Calculated properties

At the HSE06 level, In₄Sb₃N in P4̄3m (remark: doubtful: it includes the strain energy of another functional's geometry) shows an excess enthalpy over a mechanical mixture of F4̄3m InSb and F4̄3m InN of 229.9 meV per atom.